Calculated properties

Compound & Symmetry & Theory & Remark & Result \\
\hline
Fr$_{3}$RuH$_{7}$ & Fmm2, No. 42 & r²SCAN & - & E_above_hull 0.0 meV per atom; D$_{calc}$ 6.22 g/cm^3; energy of formation including the spin-orbit interaction -0.269 eV/atom \\
FePdAu$_{2}$ & P4/mmm, No. 123 & r²SCAN & - & per-atom electron population of the occupied Fe(3d) states 6.5; centre of gravity of the occupied Fe 3d states with respect to the Fermi energy -3.34 eV; per-atom electron population of the occupied Pd(4d) states 9.4; centre of gravity of the occupied Pd 4d states with respect to the Fermi energy -2.29 eV; per-atom electron population of the occupied Au(5d) states 9.7; centre of gravity of the occupied Au 5d states with respect to the Fermi energy -4.78 eV \\
Al$_{2}$Se$_{5}$ & I4/m, No. 87 & HSE06 & - & calculated E$_{g}$^dir 2.53 eV; calculated E$_{gap}$ with SO coupling 2.30 eV \\
Hf2ZnSb & P21/m & r²SCAN & - & mean atoms-in-molecules (AIM) basin volume for Hf 16.6 Å^3; mean atoms-in-molecules (AIM) basin volume for Zn 18.9 Å^3; mean atoms-in-molecules (AIM) basin volume for Sb 27.9 Å^3 \\
Ba$_{2}$HOI & C2/m, No. 12 & r2SCAN+rVV10 & - & E_above_hull 4 meV per atom; cohesive energy 4.24 eV/atom; D$_{calc}$ 4.95 g/cm^3; energy of formation including the spin-orbit interaction -2.019 eV/atom \\
Mg5MnSb4 & P3m1 & r²SCAN & - & asymptotic Curie temperature -441 K \\
NiRuCuGe & F-43m & r²SCAN & - & stiffness matrix element C$_{11}$ 272 GPa; stiffness matrix element C$_{12}$ 192 GPa; stiffness matrix element C$_{44}$ 101 GPa \\
MgInMoF$_{6}$ & P-31c, No. 163 & r2SCAN with spin–orbit coupling & - & spin-only magnetisation 0.23 T \\
Li$_{2}$AmSiO$_{4}$ & I-42m, No. 121 & r²SCAN & - & E_above_hull 10 meV per atom; cohesive energy 5.44 eV/atom; D$_{calc}$ 6.46 g/cm^3; energy of formation including the spin-orbit interaction -2.736 eV/atom \\
La$_{5}$Se$_{5}$S$_{2}$ & C2/m, No. 12 & r2SCAN+rVV10 & - & La–S nearest-neighbor distance 2.81 Å; La–Se nearest-neighbor distance 2.97 Å \\
SrRuIrGe$_{2}$ & I-4m2, No. 119 & r²SCAN & - & electronic density of states at the Fermi level N(E$_{F}$) 0.43 per eV per atom \\
YNbRu2 & Fm-3m & r²SCAN & - & stiffness matrix element C$_{11}$ 330 GPa; stiffness matrix element C$_{12}$ 106 GPa; stiffness matrix element C$_{44}$ 47.7 GPa \\
LiAgCo2F8 & Cmmm & r2SCAN+U & - & Co–F nearest-neighbor distance 1.86 Å; Li–F nearest-neighbor distance 2.01 Å; Ag–F nearest-neighbor distance 2.24 Å \\
La$_{2}$PdPt$_{3}$Al$_{2}$ & P3m1, No. 156 & r²SCAN & - & per-atom electron population of the occupied Pt(5d) states 9.0; centre of gravity of the occupied Pt 5d states with respect to the Fermi energy -3.62 eV; per-atom electron population of the occupied Al(3p) states 2.1; centre of gravity of the occupied Al 3p states with respect to the Fermi energy -3.42 eV \\
Ti$_{2}$MnB$_{2}$ & P4/mbm, No. 127 & r²SCAN & metallic, and in good metals electrons carry most of the heat & B/G 1.22; P-wave velocity V$_{P}$ 9.50 km/s; v$_{t}$ 5.95 km/s; average sound speed v$_{avg}$ 6.56 km/s; Θ$_{D}$ 896 K; theoretical minimum κ$_{L}$ 2.5 W/m·K \\
V$_{4}$WRu & Cmmm, No. 65 & r²SCAN & - & unscreened intraband plasma energy 5.64 eV; lowest principal unscreened plasma frequency 5.09 eV; lowest plasmon energy 10.84 eV; opaque-surface solar absorptance α$_{sol}$ 35 %; visible light transmittance of a 10 nm film 11 %; hyperbolic bandwidth 0.00 eV \\